With HSE06 without dispersion (on r2SCAN's structures), we obtain for Ge<sub>2</sub>Te<sub>3</sub> (space group C2, monoclinic) (scheme: MBD-FI, parts: layers) an exfoliation energy in HSE06 without a dispersion term of 1.8 meV/Å². Calculations on bismuth disulfide (space group C2/m, monoclinic) (scheme: MBD-FI, parts: layers) with HSE06 without dispersion (on r2SCAN+D4's structures) yield an exfoliation energy in HSE06 without a dispersion term of 5.7 meV/Å². Calculations on Au<sub>2</sub>(SeO<sub>3</sub>)<sub>2</sub>(SeO<sub>4</sub>) (space group Cmc2<sub>1</sub>, orthorhombic) (scheme: MBD-FI, parts: layers) with HSE06 without dispersion (on r2SCAN+rVV10's structures) yield an exfoliation energy in HSE06 without a dispersion term of 9.5 meV/Å².